* MoO2Cl2* dissociation to MoOCl2* + O* on NH/Mo(321) with 12.6 NH species/nm², surface cell area 1.11 nm²: RPBE//rev-vdW-DF2 (remark: a bond is so stretched that an adsorbate may be little more than its pieces; it may split as it lands; the barrier may be far too high, as the path may not begin at the reactant's lowest pose; the layer rearranges into a higher form than its reference, and a lower one may exist; the barrier may be far too high, as the top wasn't joined to the reactant; no saddle, as the path falls straight to the products) energy of the proposed path's top above the adsorbed reactant 0.63 eV